Compound, Case, Functional, Remark, Zero-point correction to the energy of the molecule beside the bond before it reacts (relative to the free gas and the empty glass) [eV]
a-Na₂Si₂O₅, "reaction Na-O + NH3 → Na-NH2 + H-O of one molecule with one Na-O bond, attack at Na in 5-fold O coordination, breaking a typical 2.33 Å bond to O, which has 1 Si and 3 Na nearest neighbors and bond angles of 94°, 101° and 113° with that bond", r²SCAN+rVV10, a learned potential made the glass; other bonds change too, 0.14